HSE06+D3 run on C6H10N4O (P-1), at 1 GPa finished: mass per unit volume = 1.392 g/cc, avg. NN distance rNN = 1.116 angstrom, min. N–1NN distance = 1.010 angstrom, largest N–ligand distance in the first coordination shell = 1.163 angstrom, change in cell volume = -12.13 %
r²SCAN+D3(BJ) run on WSSe (P-3m1) finished: mass per unit volume = 8.490 g/cc, avg. NN distance rNN = 2.449 angstrom
r2SCAN run on Au₂PbGeO₄ (I222) finished: mass per unit volume = 9.284 g/cc, avg. NN distance rNN = 1.958 angstrom, lattice parameter a = 5.667 angstrom, lattice parameter b = 6.645 angstrom, lattice constant c = 7.008 angstrom, average of the 4 shortest interatomic distances from the Au site = 2.439 angstrom
PBEsol run on Re-Co compound ReCo₃ (P6₃/mmc) finished: mass per unit volume = 13.77 g/cc, avg. NN distance rNN = 2.472 angstrom, lattice parameter a = 5.012 angstrom, lattice constant c = 4.023 angstrom, average of the 12 shortest interatomic distances from the Co site = 2.490 angstrom